{"formula": "tetragonal Au2Se", "sg": "No. 129", "xc": "r2SCAN+rVV10", "average phonon frequency of the Au atoms [cm-1]": 78, "average phonon frequency of the Se atoms [cm-1]": 155}
{"formula": "monoclinic BP2Rb3", "sg": "No. 15", "xc": "r2SCAN+rVV10", "average phonon frequency of the Rb atoms [cm-1]": 70, "average phonon frequency of the B atoms [cm-1]": 572, "average phonon frequency of the P atoms [cm-1]": 211}
{"formula": "cubic ordered W0.875Mo0.125", "sg": "No. 229", "xc": "r²SCAN", "average phonon frequency of the W atoms [cm-1]": 160, "average phonon frequency of the Mo atoms [cm-1]": 218}
{"formula": "orthorhombic O3SrTa", "sg": "No. 62", "xc": "r²SCAN", "average phonon frequency of the Sr atoms [cm-1]": 106, "average phonon frequency of the Ta atoms [cm-1]": 185, "average phonon frequency of the O atoms [cm-1]": 414}
{"formula": "YAgSeS", "sg": "Cmm2", "xc": "r²SCAN", "average phonon frequency of the Ag atoms [cm-1]": 71, "average phonon frequency of the Y atoms [cm-1]": 133, "average phonon frequency of the Se atoms [cm-1]": 140, "average phonon frequency of the S atoms [cm-1]": 219}
{"formula": "Y-123 (Ba2Cu3O7Y)", "xc": "r²SCAN", "⟨ωph⟩ [cm-1]": 269, "Debye temperature from the mean phonon frequency [K]": 517, "largest phonon DOS gap [cm-1]": 0, "zero-point energy (ZPE) [meV/atom]": 50.1, "constant-volume specific heat (Cv, 298 K) [J g⁻¹ K⁻¹]": 0.414, "observed": "Debye temperature = 437 K (from elastic constants, oxygen content 7-x)"}
{"formula": "Cu2HgGeSeS3", "sg": "Cm", "xc": "r²SCAN", "average phonon frequency of the Cu atoms [cm-1]": 113, "average phonon frequency of the Hg atoms [cm-1]": 57, "average phonon frequency of the Ge atoms [cm-1]": 197, "average phonon frequency of the Se atoms [cm-1]": 158, "average phonon frequency of the S atoms [cm-1]": 261}
{"formula": "tetragonal Al2BiS4", "sg": "No. 126", "xc": "r²SCAN", "average phonon frequency of the Bi atoms [cm-1]": 75, "average phonon frequency of the Al atoms [cm-1]": 327, "average phonon frequency of the S atoms [cm-1]": 248}
{"formula": "orthorhombic CaO6Pt3", "sg": "No. 65", "xc": "r²SCAN", "average phonon frequency of the Ca atoms [cm-1]": 230, "average phonon frequency of the Pt atoms [cm-1]": 185, "average phonon frequency of the O atoms [cm-1]": 515}
{"formula": "G-La2Si2O7", "sg": "P21/c", "xc": "r²SCAN", "average phonon frequency of the La atoms [cm-1]": 131, "average phonon frequency of the Si atoms [cm-1]": 596, "average phonon frequency of the O atoms [cm-1]": 464}
{"formula": "cubic K2N6NiO12Pb", "sg": "No. 202", "xc": "r2SCAN+U", "average phonon frequency of the K atoms [cm-1]": 77, "average phonon frequency of the Pb atoms [cm-1]": 76, "average phonon frequency of the Ni atoms [cm-1]": 221, "average phonon frequency of the N atoms [cm-1]": 744, "average phonon frequency of the O atoms [cm-1]": 427}
{"formula": "LaTi(PO4)2", "sg": "C2", "xc": "r2SCAN+U", "average phonon frequency of the La atoms [cm-1]": 119, "average phonon frequency of the Ti atoms [cm-1]": 294, "average phonon frequency of the P atoms [cm-1]": 644, "average phonon frequency of the O atoms [cm-1]": 505}
{"formula": "FeAsP", "sg": "Pmn21", "xc": "r²SCAN", "average phonon frequency of the Fe atoms [cm-1]": 289, "average phonon frequency of the As atoms [cm-1]": 211, "average phonon frequency of the P atoms [cm-1]": 344}
{"formula": "pyrite-type O2Pb", "sg": "No. 205", "xc": "r²SCAN", "average phonon frequency of the Pb atoms [cm-1]": 124, "average phonon frequency of the O atoms [cm-1]": 380}
{"formula": "tetragonal Cl5MnRb3", "sg": "No. 140", "xc": "r2SCAN+U+rVV10", "average phonon frequency of the Rb atoms [cm-1]": 71, "average phonon frequency of the Mn atoms [cm-1]": 177, "average phonon frequency of the Cl atoms [cm-1]": 133}
{"formula": "Cu2ZnSnTe2Se2", "sg": "Fmm2", "xc": "r2SCAN+rVV10", "⟨ωph⟩ [cm-1]": 132, "Debye temperature from the mean phonon frequency [K]": 253, "largest phonon DOS gap [cm-1]": 0, "zero-point energy (ZPE) [meV/atom]": 24.5, "constant-volume specific heat (Cv, 298 K) [J g⁻¹ K⁻¹]": 0.265}
{"formula": "CdSnSbP", "sg": "Cc", "xc": "r2SCAN+rVV10", "average phonon frequency of the Cd atoms [cm-1]": 97, "average phonon frequency of the Sn atoms [cm-1]": 129, "average phonon frequency of the Sb atoms [cm-1]": 121, "average phonon frequency of the P atoms [cm-1]": 275}
{"formula": "rhombohedral C3Ga2Zr5", "sg": "No. 166", "xc": "r²SCAN", "average phonon frequency of the Zr atoms [cm-1]": 203, "average phonon frequency of the Ga atoms [cm-1]": 113, "average phonon frequency of the C atoms [cm-1]": 538}
{"formula": "Cr2VMoO6", "sg": "R3", "xc": "r2SCAN+U", "average phonon frequency of the Cr atoms [cm-1]": 300, "average phonon frequency of the V atoms [cm-1]": 294, "average phonon frequency of the Mo atoms [cm-1]": 227, "average phonon frequency of the O atoms [cm-1]": 468}
{"formula": "tetragonal Ca5Ga3", "sg": "No. 140", "xc": "r²SCAN", "average phonon frequency of the Ca atoms [cm-1]": 137, "average phonon frequency of the Ga atoms [cm-1]": 109}
{"formula": "YCu3V4O12", "sg": "C2/m", "xc": "r2SCAN+U", "average phonon frequency of the Y atoms [cm-1]": 137, "average phonon frequency of the Cu atoms [cm-1]": 200, "average phonon frequency of the V atoms [cm-1]": 290, "average phonon frequency of the O atoms [cm-1]": 418}
{"formula": "tetragonal BaCa2OSb2Sr", "sg": "No. 107", "xc": "r2SCAN+rVV10", "average phonon frequency of the Ba atoms [cm-1]": 88, "average phonon frequency of the Sr atoms [cm-1]": 105, "average phonon frequency of the Ca atoms [cm-1]": 185, "average phonon frequency of the Sb atoms [cm-1]": 101, "average phonon frequency of the O atoms [cm-1]": 284}
{"formula": "triclinic In6MgO12W", "sg": "No. 2", "xc": "r2SCAN+U", "average phonon frequency of the Mg atoms [cm-1]": 349, "average phonon frequency of the In atoms [cm-1]": 172, "average phonon frequency of the W atoms [cm-1]": 173, "average phonon frequency of the O atoms [cm-1]": 430}
{"formula": "monoclinic GeNb2O6", "sg": "No. 9", "xc": "r²SCAN", "average phonon frequency of the Ge atoms [cm-1]": 172, "average phonon frequency of the Nb atoms [cm-1]": 250, "average phonon frequency of the O atoms [cm-1]": 423}